Calculated properties

Crystal & Space group & Case & Functional & Result \\
\hline
Ag₂Au & #71 & - & rSCAN & calculated band gap 0.00 eV \\
NaBrF2 & P63/mmc & - & DFT (r2SCAN) & calculated smallest valence-to-conduction band gap at the same k-point 1.964 eV \\
BaCaZnCd & F-43m & on the lattice of BaCaZnIn & DFT-PBEsol & density of electronic states g(E) within roughly 0.2 eV on either side of the Fermi level 0.781 states/eV per atom; average Fermi velocity 4.024 10⁵ m/s; orientationally averaged unscreened plasma frequency 3.802 eV; ρ × λ (directional average) 16.88 10⁻¹⁶ Ω m² \\
In₃GaAl₂P₂As₄ & #1 & - & DFT (r2SCAN) & ΔHf -0.48 eV atom⁻¹ \\
PbSiGe₆ & #82 & - & DFT (LDA) & lowest zone-centre optic mode frequency (negative when imaginary) 64.13 cm⁻¹ \\
BaPdP & #187 & - & DFT (r2SCAN) & density of electronic states g(E) within roughly 0.2 eV on either side of the Fermi level 0.481 states/eV per atom; average Fermi velocity 5.407 10⁵ m/s; orientationally averaged unscreened plasma frequency 4.429 eV; free-carrier plasma energy in the ab plane 5.377 eV; Drude plasma energy ħω_p along the c axis 1.012 eV; ρ × λ (directional average) 18.28 10⁻¹⁶ Ω m² \\
Hf₃SSe₃Te₂ & #156 & - & BEEF-vdW & volume 28.8 Å³ per atom \\
AgInCl₄ & #82 & - & DD-r²SCANH & calculated smallest valence-to-conduction band gap at the same k-point 5.833 eV \\